First-principles data

| crystal | system | theory | remark | band-unfolding weight on the Fermi surface [%] | contribution of indium orbitals to the band on the Fermi surface (FS) [%] | replaced-atom character of the undoped band at the Fermi surface [%] |
|---|---|---|---|---|---|---|
| In-doped wurtzite CdSe (P6₃mc) with 6.25% of the Cd sites replaced by In (1.1×10²¹ cm⁻³) | ordered doping with neutral centers, lattice parameters constrained to undoped r2SCAN+rVV10 values, excluding spin-orbit coupling | HSE06 on r2SCAN geometries | not checked against measurements | 58 | 28 | 2.8 |